{"formula": "triclinic Cs₄H₄Te₂O₁₀·10H₂O", "sg": "#2", "xc": "r2SCAN", "volume [Å³/atom]": 11}
{"formula": "hexagonal Y₃Pd₂AgIn₃", "sg": "#189", "xc": "r2SCAN", "interband ε2 (3 eV)": 13, "interband ε2 (5 eV)": 6.1}
{"formula": "triclinic C₁₀H₁₂CdN₄O₄", "sg": "#2", "xc": "r2SCAN+rVV10", "elastic constant (C44) [GPa]": 8.9, "elastic constant (C55) [GPa]": 10.9, "elastic constant (C66) [GPa]": 8.7, "elastic constant (C14) [GPa]": -0.6, "elastic constant (C15) [GPa]": -3.1, "elastic constant (C16) [GPa]": 2.0}
{"formula": "monoclinic Ti₃Pt₄Zn₂", "sg": "#12", "xc": "r2SCAN", "resistivity times mean free path along worst axis [×10⁻¹⁶ Ω m²]": 21.1}
{"formula": "trigonal BaMgZn₂Ge₂", "sg": "#164", "xc": "r2SCAN", "electrons per atom (filled shells, Ba 5p)": 6.0, "band centre from the Fermi level (filled shells, Ba 5p) [eV]": -13.89, "electrons per atom (filled shells, Zn 3d)": 10, "band centre from the Fermi level (filled shells, Zn 3d) [eV]": -7.90, "electrons per atom (filled shells, Ge 4s)": 1.7, "band centre from the Fermi level (filled shells, Ge 4s) [eV]": -8.64}
{"formula": "rhombohedral KIn(SeO₄)₂", "sg": "#148", "xc": "r2SCAN", "nearest neighbours (Se–O) [Å]": 1.61, "nearest neighbours (In–O) [Å]": 2.15, "nearest neighbours (K–O) [Å]": 2.99}
{"formula": "cubic CrIr₃", "sg": "#221", "xc": "r2SCAN", "absorption of a small sphere in water (400 to 700 nm) [μm²/μm³]": 7.0, "absorption of a small sphere in water (700 to 1350 nm) [μm²/μm³]": 3.7}
{"formula": "monoclinic Li₂Ba₂ThSe₅", "sg": "#12", "xc": "r2SCAN+rVV10", "bulk modulus [GPa]": 38}
{"formula": "zeta-Mn₂N", "sg": "#60", "xc": "r2SCAN", "elastic constant (C44) [GPa]": 85.6, "elastic constant (C55) [GPa]": 87.7, "elastic constant (C66) [GPa]": 98.3}
{"formula": "tetragonal CdZnGeSe₄", "sg": "#82", "xc": "HSE06", "calculated band gap [eV]": 1.9}
{"formula": "trigonal Sc₂ZrZn₃", "sg": "#164", "xc": "r2SCAN", "largest spin moment within a sphere [μB]": 0.31}
{"formula": "orthorhombic PdPtCuGa", "sg": "#47", "xc": "r2SCAN", "mean Bader basin volume (Pd) [Å³]": 15.5, "mean Bader basin volume (Pt) [Å³]": 18.2, "mean Bader basin volume (Cu) [Å³]": 10.7, "mean Bader basin volume (Ga) [Å³]": 11.0}
{"formula": "tetragonal La₂IrCu₃Sn₄", "sg": "#115", "xc": "r2SCAN", "formation energy [eV/atom]": -0.5}
{"formula": "tetragonal VMo₂Cr", "sg": "#123", "xc": "r2SCAN", "states at the Fermi level [per eV per atom]": 0.47}
{"formula": "hexagonal Mg₁₄ZnBi", "sg": "#187", "xc": "r2SCAN", "states at the Fermi level [per eV per atom]": 0.36}
{"formula": "tetragonal MgIr₃Al₂", "sg": "#123", "xc": "r2SCAN", "bulk modulus [GPa]": 211}
{"formula": "orthorhombic Tl₂USe₂S₂", "sg": "#71", "xc": "r2SCAN+rVV10", "field gradient Vzz (Tl) [×10²¹ V/m²]": -8.17, "field gradient's asymmetry (Tl)": 0.28, "field gradient Vzz (Se) [×10²¹ V/m²]": -3.23, "field gradient's asymmetry (Se)": 0.37, "field gradient Vzz (S) [×10²¹ V/m²]": -1.38, "field gradient's asymmetry (S)": 0.46}
{"formula": "orthorhombic BiCuPdS₃", "sg": "#19", "xc": "r2SCAN", "mean Bader basin volume (Bi) [Å³]": 23.9, "mean Bader basin volume (Cu) [Å³]": 13.3, "mean Bader basin volume (Pd) [Å³]": 18.1, "mean Bader basin volume (S) [Å³]": 22.4}
{"formula": "SrSc(PO4)2", "sg": "C2/m", "xc": "r2SCAN shifted to the HSE06 gap", "calculated onset above band gap [eV]": 0.46, "onset of direct absorption at 10 per μm [eV]": 2.61, "direct absorption at 589 nm [per μm]": 0.00, "efficiency of an ideal solar cell 0.5 μm thick by direct absorption [%]": 10.9}
{"formula": "Li2SrNb2O7", "sg": "Cmcm", "xc": "r2SCAN+SOC", "valence spin splitting [meV]": 0.00, "valence spin splitting coefficient α [eV Å]": 0.00, "conduction spin splitting [meV]": 0.00, "conduction spin splitting coefficient α [eV Å]": 0.00}
{"formula": "monoclinic Cs₇Fe₂O₈", "sg": "#14", "xc": "r2SCAN+U", "formation energy [eV/atom]": -1.5}
{"formula": "monoclinic Mg₅In₅Sn₂", "sg": "#12", "xc": "r2SCAN", "electrons per atom (filled shells, Sn 5p)": 3.2, "band centre from the Fermi level (filled shells, Sn 5p) [eV]": -2.90}
{"formula": "Na3Ni5O10", "sg": "P-1", "xc": "HSE06", "calculated band gap [eV]": 2.1}
{"formula": "tetragonal HfPtAu", "sg": "#107", "xc": "r2SCAN", "states at the Fermi level [per eV per atom]": 0.31}
{"formula": "NaUVO5", "sg": "C2/c", "xc": "r2SCAN+U", "field gradient Vzz (Na) [×10²¹ V/m²]": 1.41, "field gradient's asymmetry (Na)": 0.51, "quadrupole coupling size (Na) [MHz]": 3.54, "highest NQR line (Na) [MHz]": 1.85, "field gradient Vzz (V) [×10²¹ V/m²]": -5.08, "field gradient's asymmetry (V)": 0.11}
{"formula": "orthorhombic V₂CrSi₆", "sg": "#21", "xc": "r2SCAN", "site moments (V) [μB]": 0.42, "site moments (Cr) [μB]": 1.09}
{"formula": "Zr4CuInN2", "sg": "P-6m2", "xc": "r2SCAN", "mean Bader basin volume (Zr) [Å³]": 14.4, "mean Bader basin volume (Cu) [Å³]": 21.9, "mean Bader basin volume (In) [Å³]": 27.3, "mean Bader basin volume (N) [Å³]": 12.5}
{"formula": "monoclinic K₂Li₂CeSe₄", "sg": "#12", "xc": "r2SCAN+rVV10 shifted to the HSE06 gap", "refractive index at long wavelengths": 2.30, "electronic permittivity": 5.29, "refractive index at 589 nm": 2.69, "birefringence at long wavelengths": 0.141, "birefringence at 589 nm": 0.360, "onset of direct absorption at 1 per μm [eV]": 2.21}
{"formula": "monoclinic Na₃CeY₂S₆", "sg": "#12", "xc": "r2SCAN", "mean Bader basin volume (Na) [Å³]": 9.5, "mean Bader basin volume (Ce) [Å³]": 20.0, "mean Bader basin volume (Y) [Å³]": 14.5, "mean Bader basin volume (S) [Å³]": 33.9}
{"formula": "tetragonal CaIr₄Ge₆", "sg": "#121", "xc": "r2SCAN", "mean Bader basin volume (Ca) [Å³]": 12.9, "mean Bader basin volume (Ir) [Å³]": 20.7, "mean Bader basin volume (Ge) [Å³]": 16.6}
{"formula": "rhombohedral CsAuAl₂Br₈", "sg": "#148", "xc": "r2SCAN+rVV10", "mean Bader charge (Cs) [e]": 0.86, "mean Bader charge (Au) [e]": 0.38, "mean Bader charge (Al) [e]": 2.35, "mean Bader charge (Br) [e]": -0.74}
{"formula": "sarcopside-type Co₃(PO₄)₂", "sg": "#14", "xc": "r2SCAN+U", "mean Bader basin volume (Co) [Å³]": 9.8, "mean Bader basin volume (P) [Å³]": 2.8, "mean Bader basin volume (O) [Å³]": 13.8}